Relaxed structures from a DFT study of As on O's site at the threading screw (c-type) dislocation in ZnO (P63mc)

They can include metastable forms and reference structures, such as a clean host or a free molecule. Learned potentials proposed many of the starting structures, and made any amorphous part.

The defect in the dipole's cell (AsO335Zn336, charge +1), relaxed in r2SCAN:
672
Lattice="17.7143 -19.567 2.6031 20.9673 19.567 -2.603 0 0 10.4225" pbc="T T T"
O 27.652 12.09 -1.485
O 18.05 12.117 -1.402
O 16.49 14.882 -1.42
O 21.237 12.129 -1.267
O 24.453 12.112 -1.295
O 19.634 14.963 -1.167
Zn 14.75 10.264 -1.056
O 22.855 14.94 -1.111
Zn 27.707 10.213 -0.902
Zn 16.392 13 -0.865
O 21.249 17.759 -0.862
Zn 26.096 7.415 -0.751
Zn 16.386 7.499 -0.848
Zn 18.003 10.25 -0.79
Zn 19.6 7.452 -0.657
Zn 24.473 10.232 -0.708
Zn 21.227 10.251 -0.672
Zn 26.098 13.025 -0.704
Zn 19.615 13.059 -0.652
Zn 17.972 4.667 -0.567
Zn 22.842 7.452 -0.621
Zn 22.857 13.037 -0.599
Zn 17.995 15.862 -0.566
Zn 21.208 4.67 -0.453
Zn 24.458 4.661 -0.486
Zn 21.245 15.837 -0.42
Zn 26.04 1.887 -0.251
Zn 19.587 1.892 -0.214
Zn 22.806 1.888 -0.185
O 32.483 1.953 -0.142
O 5.15 4.659 -0.125
Zn 21.162 -0.894 0.119
Zn 1.92 0.894 0.076
Zn 5.143 0.885 0.081
Zn 37.376 0.889 0.117
O 8.316 4.787 0.075
Zn 14.57 -0.883 0.188
Zn 24.403 -0.886 0.185
Zn 8.329 0.842 0.179
Zn 34.072 0.928 0.2
O 9.772 2.138 0.163
O 34.057 4.671 0.197
Zn 27.638 -0.87 0.343
O 9.996 7.477 0.418
Zn 16.319 -3.664 0.521
Zn 6.746 3.665 0.486
Zn 25.992 -3.687 0.609
O 11.65 4.666 0.601
O 11.594 10.281 0.577
O 30.95 -4.598 0.737
Zn 11.539 1.539 0.746
O 30.798 4.586 0.739
O 13.213 7.487 0.79
Zn 13.112 -3.596 0.855
Zn 32.529 3.582 0.912
Zn 9.835 3.93 0.919
Zn 8.287 6.585 0.852
O 29.244 7.407 0.941
O 14.805 10.293 0.924
Zn 27.601 -6.549 0.968
O 8.279 -4.638 1.087
Zn 29.147 -3.84 1.05
Zn 30.898 -1.629 1.104
O 13.441 2.01 1.077
O 14.826 4.713 1.145
O 16.419 7.486 1.131
O 27.636 10.216 1.077
O 16.41 13.099 1.114
Zn 11.554 -6.517 1.241
O 32.781 -1.971 1.203
O 9.955 -1.731 1.198
O 27.63 4.585 1.241
Zn 11.539 6.539 1.218
O 26.032 7.416 1.227
O 18.019 10.284 1.188
Zn 30.854 -6.5 1.349
O 19.605 7.445 1.322
O 21.22 10.27 1.308
O 24.434 10.256 1.271
O 19.62 13.104 1.328
O 26.045 13.073 1.278
Zn 9.945 -9.351 1.387
O 5.109 -4.636 1.4
O 17.978 4.623 1.413
Zn 30.927 6.453 1.361
O 22.82 7.442 1.359
Zn 13.135 9.352 1.393
O 22.834 13.078 1.38
O 18.009 15.928 1.419
Zn 9.967 -3.707 1.504
O 29.211 1.701 1.49
O 21.196 4.626 1.527
O 24.425 4.615 1.495
Zn 8.348 -6.533 1.615
O 6.723 -1.826 1.571
Zn 29.305 9.28 1.551
Zn 14.739 12.15 1.553
O 21.234 15.892 1.559
Zn 32.541 -3.857 1.706
O 3.516 -1.821 1.726
O 35.736 -1.762 1.66
O 16.33 1.779 1.675
O 25.987 1.813 1.742
Zn 29.323 3.709 1.714
Zn 13.14 3.836 1.659
Zn 14.748 6.599 1.662
Zn 16.363 9.361 1.711
O 19.558 1.817 1.767
O 22.786 1.819 1.798
Zn 27.693 6.498 1.751
Zn 26.064 9.295 1.819
Zn 17.985 12.138 1.837
Zn 27.668 12.058 1.754
Zn 16.366 14.93 1.824
Zn 17.962 6.53 1.914
Zn 19.594 9.328 1.899
Zn 22.831 9.327 1.94
Zn 24.458 12.111 1.937
Zn 6.764 -3.755 2.001
Zn 16.319 3.73 2.005
Zn 21.203 6.533 2.029
Zn 24.445 6.528 1.987
Zn 21.215 12.127 1.965
O 17.898 -0.987 2.093
O 21.169 -0.971 2.1
O 1.912 0.975 2.057
O 5.163 0.976 2.068
O 37.335 0.991 2.096
Zn 26.072 3.756 2.133
Zn 19.595 14.932 2.062
Zn 22.844 14.904 2.121
Zn 3.52 -3.745 2.163
O 14.54 -1.043 2.22
O 24.434 -0.975 2.167
Zn 11.063 -0.654 2.247
O 8.374 1.004 2.179
O 33.975 1.086 2.238
Zn 19.561 3.744 2.198
Zn 22.809 3.746 2.231
O 27.715 -1.026 2.344
Zn 8.269 -0.933 2.269
Zn 34.098 -0.892 2.299
Zn 14.604 0.966 2.296
O 19.618 -14.906 2.418
O 19.553 -3.749 2.375
O 22.805 -3.748 2.41
Zn 5.139 -0.964 2.429
Zn 21.235 17.689 2.376
O 16.361 -14.895 2.503
O 16.3 -3.753 2.499
Zn 1.908 -0.954 2.471
Zn 37.354 -0.945 2.468
Zn 30.339 0.604 2.489
Zn 27.524 0.934 2.463
Zn 17.928 0.951 2.469
Zn 21.16 0.958 2.519
Zn 24.377 0.964 2.544
O 6.77 3.757 2.476
O 17.98 -12.122 2.616
O 21.225 -12.114 2.59
O 19.589 -9.32 2.633
O 17.952 -6.528 2.608
O 21.192 -6.523 2.562
O 26.05 -3.757 2.589
O 24.435 -12.069 2.715
O 16.35 -9.339 2.747
O 22.819 -9.302 2.673
O 24.44 -6.528 2.678
O 11.547 1.109 2.681
O 14.729 -12.113 2.804
O 14.709 -6.583 2.81
O 13.063 -3.806 2.842
Zn 19.529 -1.828 2.811
Zn 22.775 -1.829 2.846
Zn 3.536 1.829 2.786
O 8.356 6.575 2.828
O 26.071 -9.32 2.868
O 27.672 -6.542 2.945
Zn 16.265 -1.807 2.853
Zn 6.742 1.826 2.9
Zn 35.731 1.848 2.853
O 32.453 3.801 2.905
O 9.96 3.854 2.87
Zn 18.003 -15.873 2.987
Zn 21.233 -15.886 2.974
O 13.089 -9.339 3.013
O 29.26 -3.779 3.025
Zn 26.003 -1.83 2.981
O 30.879 -1.146 2.984
Zn 14.775 -15.866 3.142
O 11.459 -12.143 3.127
Zn 17.946 -4.623 3.123
Zn 21.164 -4.625 3.077
Zn 5.12 4.634 3.096
Zn 19.61 -13.08 3.168
Zn 22.823 -13.082 3.219
Zn 19.578 -7.443 3.228
O 11.48 -6.528 3.221
Zn 24.38 -4.631 3.188
Zn 9.83 1.922 3.2
O 11.602 6.511 3.201
Zn 16.386 -13.074 3.272
Zn 17.993 -10.271 3.292
Zn 21.2 -10.262 3.26
Zn 16.38 -7.463 3.345
Zn 22.785 -7.431 3.267
O 30.913 -6.474 3.331
Zn 14.757 -4.685 3.314
O 30.847 6.465 3.347
Zn 24.398 -10.229 3.387
O 9.875 -9.339 3.365
Zn 13.181 -1.945 3.408
Zn 8.265 4.687 3.383
Zn 34.161 4.679 3.367
O 13.199 9.314 3.373
Zn 13.159 -13.065 3.523
Zn 14.769 -10.258 3.478
Zn 25.995 -7.452 3.459
Zn 27.55 -4.669 3.481
O 9.763 -3.852 3.473
Zn 29.123 -1.892 3.478
Zn 32.633 1.949 3.458
O 29.244 9.276 3.533
O 14.805 12.132 3.535
Zn 27.639 -10.229 3.649
Zn 13.156 -7.47 3.642
O 8.248 -6.567 3.595
O 13.136 3.588 3.627
O 14.783 6.472 3.637
Zn 9.926 7.457 3.638
O 32.518 -3.656 3.671
O 29.124 3.788 3.679
O 27.609 6.52 3.733
O 16.402 9.305 3.689
O 27.63 12.081 3.733
Zn 11.547 -10.289 3.796
Zn 29.236 -7.422 3.779
Zn 11.537 -4.643 3.813
O 26.021 9.302 3.798
Zn 11.531 10.267 3.813
O 18.022 12.123 3.815
O 16.435 14.935 3.803
Zn 30.919 4.587 3.932
Zn 11.477 4.653 3.855
O 17.992 6.477 3.893
O 19.615 9.301 3.877
O 22.823 9.308 3.919
O 21.225 12.132 3.945
O 24.44 12.13 3.916
Zn 9.945 -7.481 4.012
Zn 30.82 -4.624 3.956
O 6.686 -3.658 3.99
O 11.34 -1.375 3.967
O 16.361 3.654 3.983
O 21.208 6.489 4.007
O 24.416 6.484 3.967
Zn 13.119 7.455 4.04
O 19.616 14.962 4.044
O 3.479 -3.684 4.143
O 30.771 1.414 4.109
O 26.016 3.669 4.12
O 22.847 14.949 4.102
O 8.193 -0.793 4.25
O 19.578 3.686 4.176
O 22.798 3.683 4.21
Zn 29.316 7.417 4.159
Zn 14.744 10.257 4.157
Zn 9.559 -2.157 4.34
Zn 32.395 -1.799 4.319
O 34.089 -0.792 4.304
O 14.59 0.845 4.293
Zn 14.676 4.619 4.335
Zn 27.691 10.207 4.319
Zn 16.367 13.037 4.338
Zn 8.274 -4.781 4.37
O 5.081 -0.881 4.408
O 37.334 -0.882 4.446
O 27.542 0.84 4.442
O 17.915 0.897 4.445
Zn 12.738 1.731 4.358
Zn 16.341 7.446 4.36
Zn 17.977 10.246 4.418
O 21.229 17.757 4.356
O 1.881 -0.893 4.45
O 21.163 0.903 4.497
O 24.383 0.89 4.52
Zn 27.626 4.746 4.52
Zn 26.047 7.465 4.472
Zn 21.21 10.253 4.54
Zn 24.449 10.255 4.507
Zn 26.088 13.04 4.51
Zn 5.113 -4.668 4.626
Zn 28.976 2.123 4.627
Zn 17.921 4.651 4.647
Zn 19.574 7.448 4.551
Zn 22.817 7.459 4.591
Zn 22.842 13.045 4.615
Zn 19.599 13.056 4.559
Zn 24.417 4.67 4.721
Zn 17.979 15.857 4.658
O 16.326 -1.874 4.841
O 19.563 -1.871 4.791
O 22.808 -1.877 4.825
O 3.579 1.882 4.765
Zn 16.215 1.863 4.802
O 35.83 1.933 4.827
Zn 21.178 4.668 4.757
Zn 21.23 15.835 4.793
Zn 6.694 -1.881 4.896
Zn 35.675 -1.855 4.866
O 6.862 1.868 4.883
O 17.987 -15.8 4.967
O 21.238 -15.814 4.954
Zn 3.496 -1.889 4.967
O 26.077 -1.878 4.96
Zn 19.522 1.888 4.989
Zn 22.765 1.895 5.04
Zn 25.973 1.91 5.015
O 14.736 -15.779 5.119
O 19.61 -13.03 5.145
O 17.942 -4.647 5.101
O 21.189 -4.648 5.056
O 10.193 1.889 5.132
O 5.185 4.652 5.079
O 16.36 -13.022 5.249
O 22.846 -13.025 5.199
O 21.216 -10.233 5.238
O 19.582 -7.44 5.206
O 22.824 -7.431 5.245
O 24.444 -4.648 5.168
O 17.985 -10.251 5.269
O 16.37 -7.485 5.321
O 14.773 -4.782 5.293
Zn 17.945 -0.882 5.316
Zn 21.174 -0.89 5.328
Zn 1.957 0.9 5.284
Zn 5.198 0.889 5.296
Zn 37.43 0.905 5.305
O 34.183 4.804 5.346
Zn 18.015 -17.723 5.394
O 24.448 -10.219 5.363
O 26.064 -7.448 5.435
O 13.314 -2.137 5.382
Zn 24.405 -0.891 5.386
Zn 14.754 -0.84 5.401
Zn 8.535 0.884 5.382
Zn 34.305 0.891 5.428
O 32.837 2.167 5.413
O 8.434 4.661 5.352
O 13.116 -12.989 5.497
O 14.73 -10.229 5.455
O 27.668 -4.665 5.456
O 29.357 -1.852 5.461
O 27.7 -10.233 5.628
O 13.089 -7.472 5.625
Zn 19.567 -3.672 5.608
Zn 22.789 -3.679 5.644
Zn 27.616 -0.825 5.564
O 10.014 7.468 5.617
Zn 16.399 -14.929 5.747
Zn 19.621 -14.935 5.651
Zn 16.338 -3.662 5.71
Zn 6.77 3.664 5.718
Zn 18.009 -12.13 5.85
Zn 21.215 -12.116 5.822
O 11.486 -10.279 5.778
O 29.314 -7.433 5.76
Zn 17.978 -6.479 5.834
Zn 21.189 -6.479 5.797
O 11.435 -4.663 5.81
Zn 26.003 -3.662 5.834
O 11.645 4.664 5.827
O 11.599 10.284 5.792
Zn 19.598 -9.298 5.866
Zn 22.802 -9.288 5.912
Zn 24.409 -6.484 5.91
O 30.929 -4.631 5.942
O 30.799 4.598 5.932
Zn 14.793 -12.11 6.024
Zn 24.403 -12.095 5.964
Zn 16.4 -9.333 5.981
O 9.87 -7.485 5.995
Zn 11.546 -1.548 5.96
Zn 31.13 1.473 6.031
Zn 8.347 6.5 6.046
O 13.204 7.472 6.015
Zn 26.025 -9.31 6.103
Zn 14.796 -6.586 6.062
Zn 13.249 -3.932 6.135
Zn 9.978 3.59 6.061
O 29.238 7.428 6.144
O 14.803 10.293 6.135
Zn 13.156 -9.341 6.242
Zn 27.62 -6.517 6.176
Zn 29.199 -3.742 6.208
Zn 32.659 3.963 6.171
O 8.256 -4.712 6.345
O 9.644 -2.009 6.284
O 32.485 -1.837 6.349
O 14.806 4.632 6.307
O 16.403 7.464 6.336
O 27.649 10.256 6.298
O 16.416 13.097 6.317
Zn 11.557 -12.151 6.37
Zn 11.543 -6.54 6.424
O 13.127 1.726 6.425
O 18.015 10.276 6.395
O 27.657 4.612 6.5
Zn 11.529 6.511 6.457
O 19.607 7.447 6.531
O 26.039 7.433 6.451
O 21.224 10.27 6.519
O 24.44 10.264 6.486
O 19.625 13.099 6.538
O 26.06 13.088 6.489
Zn 9.949 -9.352 6.596
Zn 30.846 -6.502 6.581
O 5.103 -4.621 6.606
O 29.236 1.815 6.58
O 17.98 4.632 6.63
Zn 30.911 6.481 6.567
O 22.826 7.443 6.57
Zn 13.139 9.34 6.603
O 22.843 13.08 6.593
O 18.028 15.93 6.641
Zn 30.712 -1.247 6.712
Zn 13.117 3.701 6.724
O 21.208 4.627 6.737
O 24.438 4.612 6.701
Zn 32.47 -3.749 6.837
O 16.363 1.826 6.799
Zn 14.737 6.526 6.833
Zn 29.31 9.301 6.765
Zn 14.743 12.152 6.758
O 21.249 15.888 6.771
Zn 8.335 -6.6 6.865
Zn 9.94 -3.839 6.864
O 3.515 -1.814 6.948
O 6.749 -1.778 6.869
O 35.672 -1.781 6.85
Zn 16.357 9.342 6.912
O 19.574 1.826 6.97
O 22.819 1.821 7.017
O 26.085 1.786 6.987
Zn 29.34 3.737 7.02
Zn 27.7 6.532 6.994
Zn 26.078 9.321 7.037
Zn 17.988 12.131 7.042
Zn 27.709 12.116 6.961
Zn 16.382 14.924 7.021
Zn 17.96 6.54 7.123
Zn 19.595 9.33 7.108
Zn 24.474 12.123 7.148
Zn 6.76 -3.73 7.201
Zn 16.321 3.754 7.227
Zn 21.206 6.536 7.239
Zn 24.451 6.527 7.199
Zn 22.837 9.329 7.151
Zn 21.223 12.127 7.177
O 17.924 -0.972 7.303
O 21.171 -0.964 7.308
O 1.963 0.973 7.265
O 5.209 0.989 7.278
O 37.442 0.985 7.285
Zn 26.079 3.74 7.339
Zn 19.611 14.926 7.274
Zn 22.865 14.909 7.331
O 18.059 -17.668 7.37
Zn 3.515 -3.739 7.382
O 14.709 -1.005 7.402
O 24.4 -0.975 7.364
O 8.561 1.047 7.413
O 34.358 1.03 7.39
Zn 22.821 3.749 7.449
Zn 19.57 3.751 7.403
Zn 8.469 -0.962 7.49
O 27.593 -1 7.53
Zn 34.018 -0.891 7.475
Zn 12.026 0.637 7.468
Zn 14.816 0.931 7.492
O 19.642 -14.904 7.629
O 19.566 -3.741 7.588
O 22.807 -3.748 7.623
O 31.693 0.539 7.633
Zn 21.266 17.691 7.576
O 16.392 -14.89 7.726
O 16.317 -3.752 7.701
Zn 1.894 -0.953 7.681
Zn 5.143 -0.949 7.654
Zn 37.305 -0.946 7.651
Zn 17.944 0.968 7.664
Zn 21.181 0.965 7.724
Zn 24.439 0.963 7.743
Zn 27.756 0.982 7.7
O 6.791 3.758 7.696
O 18 -12.117 7.827
O 21.245 -12.12 7.801
O 19.602 -9.323 7.844
O 17.965 -6.528 7.815
O 21.203 -6.53 7.775
O 26.044 -3.75 7.811
O 24.481 -12.115 7.938
O 22.839 -9.321 7.888
O 24.445 -6.534 7.888
O 11.533 -1.121 7.903
O 14.772 -12.062 8.002
O 16.37 -9.323 7.958
O 14.73 -6.571 8.039
Zn 19.546 -1.82 8.031
Zn 3.58 1.836 7.994
Zn 6.833 1.809 8.047
O 10.025 3.806 8.049
O 8.374 6.584 8.02
O 26.081 -9.327 8.079
O 13.124 -3.854 8.086
Zn 16.34 -1.822 8.128
Zn 22.764 -1.827 8.066
O 32.504 3.836 8.117
Zn 18.027 -15.874 8.202
Zn 21.257 -15.884 8.183
O 13.094 -9.328 8.224
O 27.678 -6.54 8.152
O 29.27 -3.76 8.199
Zn 25.948 -1.818 8.21
Zn 35.926 1.862 8.157
Zn 17.964 -4.626 8.324
Zn 21.171 -4.631 8.289
Zn 5.142 4.628 8.319
Zn 14.8 -15.873 8.35
Zn 19.625 -13.08 8.38
Zn 22.841 -13.09 8.435
O 11.472 -12.132 8.357
Zn 19.588 -7.447 8.439
O 11.478 -6.51 8.407
Zn 24.379 -4.638 8.397
Zn 13.254 -1.925 8.428
Zn 32.924 1.952 8.384
O 11.602 6.526 8.437
Zn 16.401 -13.064 8.475
Zn 18.005 -10.269 8.507
Zn 21.211 -10.268 8.472
Zn 22.796 -7.446 8.477
Zn 8.33 4.682 8.519
Zn 24.421 -10.262 8.593
O 9.878 -9.314 8.578
Zn 16.402 -7.457 8.573
O 30.916 -6.445 8.564
Zn 14.818 -4.687 8.6
Zn 29.056 -1.876 8.552
Zn 9.911 1.943 8.614
O 30.841 6.413 8.551
O 13.203 9.333 8.582
Zn 14.787 -10.222 8.696
Zn 26.004 -7.457 8.665
Zn 27.566 -4.662 8.67
O 13.323 3.851 8.692
Zn 34.214 4.682 8.652
O 29.251 9.249 8.745
O 14.814 12.137 8.74
Zn 13.217 -12.97 8.754
Zn 13.155 -7.456 8.843
O 8.298 -6.476 8.839
O 9.943 -3.594 8.832
O 32.554 -3.628 8.837
O 14.836 6.564 8.814
Zn 27.647 -10.243 8.859
Zn 9.925 7.462 8.859
O 16.421 9.34 8.892
Zn 11.548 -10.267 9.011
Zn 29.242 -7.416 8.99
O 29.275 3.486 9.007
Zn 11.547 4.638 9.027
O 27.659 6.417 8.969
O 26.048 9.269 9.013
Zn 11.531 10.27 9.02
Zn 11.603 -4.656 9.065
As 30.783 -0.212 9.065
O 18.012 6.49 9.105
O 19.632 9.299 9.087
O 22.837 9.301 9.129
Zn 9.963 -7.459 9.245
Zn 30.841 -4.576 9.159
O 6.721 -3.654 9.179
O 11.75 1.372 9.181
O 16.401 3.658 9.217
Zn 30.977 4.543 9.186
O 21.227 6.489 9.217
O 24.436 6.474 9.175
Zn 13.138 7.471 9.23
O 26.037 3.655 9.313
O 3.506 -3.684 9.359
O 19.611 3.686 9.382
O 22.826 3.685 9.426
Zn 29.332 7.391 9.386
Zn 8.4 -4.625 9.537
O 8.482 -0.839 9.489
O 34.222 -0.77 9.488
O 14.9 0.793 9.473
Zn 32.643 -1.85 9.644
Zn 10.317 -1.737 9.555
O 5.167 -0.893 9.631
O 37.38 -0.872 9.635
O 18.008 0.883 9.643
Zn 13.53 2.154 9.557
Zn 14.809 4.777 9.593
O 1.919 -0.896 9.66
O 27.618 0.827 9.703
O 21.204 0.894 9.702
O 24.417 0.879 9.722
Zn 27.739 4.584 9.688
Zn 5.158 -4.65 9.839
Zn 29.391 1.713 9.913
Zn 6.859 -1.863 9.996
O 19.54 -1.87 10.011
O 22.806 -1.877 10.047
O 3.534 1.881 9.974
O 6.764 1.881 10.035
O 16.246 -1.863 10.112
Zn 35.742 -1.845 10.091
Zn 16.392 1.88 10.126
O 35.731 1.897 10.134
O 18.011 -15.8 10.184
O 21.257 -15.807 10.163
Zn 3.552 -1.882 10.165
O 26.069 -1.889 10.195
O 14.764 -15.78 10.341
O 17.914 -4.642 10.306
O 21.175 -4.647 10.267
O 19.61 -13.021 10.358
O 22.848 -13.03 10.413
O 21.208 -10.231 10.449
O 19.565 -7.433 10.418
O 24.427 -4.659 10.377
O 12.921 -1.889 10.36
O 16.364 -13.005 10.455
O 17.969 -10.23 10.484
O 16.327 -7.44 10.547
O 22.812 -7.434 10.454
Zn 17.906 -0.887 10.532
Zn 18.085 -17.723 10.617
O 24.442 -10.225 10.569
O 26.047 -7.463 10.643
O 14.662 -4.66 10.569
O 27.643 -4.711 10.649
O 29.271 -2.016 10.604
O 13.131 -13 10.728
O 14.723 -10.222 10.672
O 27.699 -10.229 10.839
O 13.071 -7.467 10.822
Zn 19.549 -3.676 10.819
Zn 16.427 -14.908 10.944
Zn 19.642 -14.925 10.862
Zn 22.779 -3.683 10.854
Zn 21.221 -12.115 11.034
O 11.481 -10.287 10.988
O 29.314 -7.426 10.972
Zn 21.179 -6.48 11.007
O 11.445 -4.665 11.037
Zn 18.01 -12.112 11.061
Zn 19.593 -9.293 11.078
Zn 22.8 -9.292 11.119
Zn 17.963 -6.471 11.053
Zn 24.399 -6.492 11.122
Zn 24.416 -12.105 11.161
Zn 16.383 -9.299 11.195
O 9.88 -7.479 11.221
Zn 14.804 -12.097 11.251
Zn 26.016 -9.322 11.312
Zn 14.737 -6.504 11.258
Zn 13.146 -9.329 11.455
Zn 11.545 -12.165 11.569
O 18.009 -17.678 12.596
